DFT results

We ran r2SCAN+U shifted to the HSE06 gap on Ca2CoIrO6 (space group P2_1/c) and found that its long-wavelength index of refraction is 2.86, its high-frequency dielectric constant is 8.16, its refractive index at 589 nm is 2.48, its optical anisotropy Δn in the long-wavelength limit is 0.158, its birefringence at 589 nm is 0.159 and its direct-transition absorption onset at α = 1 × 10⁴ cm⁻¹ is 1.53 eV.

When PF5 (space group I4/m) is calculated with r2SCAN+rVV10, the per-atom electron population of the occupied P(3p) states is 0.9, the centroid of the occupied P 3p PDOS (E_VBM = 0) is -6.06 eV, the per-atom electron population of the occupied F(2p) states is 5.5 and the centroid of the occupied F 2p PDOS (E_VBM = 0) is -2.67 eV.

We ran r²SCAN on NaCl-type HgSe (remark: metallic, and in good metals electrons carry most of the heat) and found that its B/G ratio is 4.03, its longitudinal speed of sound is 3.02 km s⁻¹, its transverse acoustic velocity is 1.30 km s⁻¹, its average acoustic velocity is 1.47 km s⁻¹, its Debye temperature θD is 153 K and its theoretical minimum κL is 0.38 W/m-K. Experiment gives HgSe (zincblende, F-43m) a Debye temperature of 151 K (from elastic constants, low-temperature limit).

We ran r²SCAN on CsPd2Hg (space group R-3m) and found that its L* (CIELAB colour) is 71, its a* value is 1, its b* is 1 and its chroma (C*ab) is 2.

We ran r²SCAN on MgAg6Al6 (space group P6/mmm) and found that its L* (CIELAB colour) is 87, its a* value is -2, its b* is -1 and its chroma (C*ab) is 2.

We ran r2SCAN+rVV10 on TaWSe4 (space group P-6m2) and found that its Ta magnetic moment is 0.34 μ_B.

We ran r2SCAN shifted to the HSE06 gap on Ca2PtH4 (space group Pmmn) and found that its a-axis refractive index at 589 nm is 3.61, its index of refraction for b-polarized light (589 nm) is 2.55 and its refractive index nc at 589 nm is 3.54.

We ran r2SCAN+rVV10 on C6H13Cl2NO5 (space group P21) and found that its CBM effective mass is 11.00 m0.

When ZrVW (space group Imma) is calculated with r²SCAN, the interband part of Im ε(ω) at a photon energy of 3 eV is 20 and the interband part of Im ε(ω) at a photon energy of 5 eV is 12.

When Sc2S (space group P6_3/mmc) is calculated with r²SCAN, the Sc-3d N(EF) per eV per Sc atom is 0.83 and the S-3p N(EF) per eV per S atom is 0.048.

We ran r2SCAN+rVV10 on K3MgIn3Br8 (space group R-3m) and found that its per-atom electron population of the occupied K(3p) states is 6.0, its centroid of the occupied K 3p PDOS (E_VBM = 0) is -12.96 eV, its per-atom electron population of the occupied In(5s) states is 1.9, its centroid of the occupied In 5s PDOS (E_VBM = 0) is -2.30 eV, its per-atom electron population of the occupied In(5p) states is 0.8 and its per-atom electron population of the occupied Br(4p) states is 5.6.

We ran r²SCAN on BaMnCuAs2 (space group I-4m2) and found that its ε′(633 nm) is 8.4 and its optical dielectric constant (imaginary part, 633 nm) is 6.1.

When FeNi2Cu (space group R-3m) is calculated with r²SCAN, the formation energy is 0.00 eV atom⁻¹.

We ran r2SCAN+U on SrCa7Mn7TiO23 (space group P1) and found that its relative change in magnetic moment per unit volumetric strain, (dM/M)/(dV/V) is 0.50 and its B is 168 GPa.

We ran r²SCAN on BaLaPd10 (space group Pmmm) and found that its L* (CIELAB colour) is 80, its a* value is 0.00, its b* is 2 and its chroma (C*ab) is 2.

When La5Sn3Se (space group P63/mcm) is calculated with r²SCAN, the per-atom electron population of the occupied La(5d) states is 2.0, the normalized first moment of the occupied La 5d projected density of states about EF is -2.00 eV, the per-atom electron population of the occupied La(4f) states is 0.1, the normalized first moment of the occupied La 4f projected density of states about EF is -1.45 eV, the per-atom electron population of the occupied Sn(5s) states is 1.4 and the normalized first moment of the occupied Sn 5s projected density of states about EF is -6.86 eV.

We ran r2SCAN+rVV10 on Cs2Er2PaS6 (space group C2/m) and found that its volume is 30.8 A^3/atom.

We ran r²SCAN on Zr4SnC2S (space group P-6m2) and found that its interband part of Im ε(ω) at a photon energy of 3 eV is 12 and its interband part of Im ε(ω) at a photon energy of 5 eV is 9.9.

We ran r²SCAN on Zr3NbAl12 (space group P4mm) and found that its worst-axis resistivity scaling figure of merit ρ0 × λ is 43.7 ×10⁻¹⁶ Ω m².

We ran r²SCAN on CaAuP (space group P63/mmc) and found that its interband part of Im ε(ω) at a photon energy of 0.5 eV is 12, its interband part of Im ε(ω) at a photon energy of 0.75 eV is 12, its interband part of Im ε(ω) at a photon energy of 1 eV is 7.2, its interband part of Im ε(ω) at a photon energy of 1.25 eV is 5.8, its interband part of Im ε(ω) at a photon energy of 1.5 eV is 5.0 and its interband part of Im ε(ω) at a photon energy of 2 eV is 18.

We ran r²SCAN on Y3RhPt2Ga2Sn (space group Amm2) and found that its Sn-5p N(EF) per eV per Sn atom is 0.54.

When rock salt NpTe is calculated with r2SCAN+rVV10, the interband part of Im ε(ω) at a photon energy of 0.5 eV is 21, the interband part of Im ε(ω) at a photon energy of 0.75 eV is 16, the interband part of Im ε(ω) at a photon energy of 1 eV is 26, the interband part of Im ε(ω) at a photon energy of 1.25 eV is 23, the interband part of Im ε(ω) at a photon energy of 1.5 eV is 16 and the interband part of Im ε(ω) at a photon energy of 2 eV is 8.0.

When Mn3Fe5O12 (space group P1) is calculated with r2SCAN+U, the electron effective mass mn* (density of states) is 9.8 m0, the conduction-band effective DOS at room temperature is 7.7e+20 cm⁻³, the energy offset of the next same-spin conduction band is 0.04 eV, the hole eff. mass is 33 m0, the hole DOS effective mass is 12 m0 and the effective valence band density of states (300 K) is 1e+21 cm⁻³.

We ran r2SCAN+rVV10 on Eu3US6 (space group R-3) and found that its volume magnetization μ0M is 0.89 T and its spin polarization at the Fermi level is 100 %.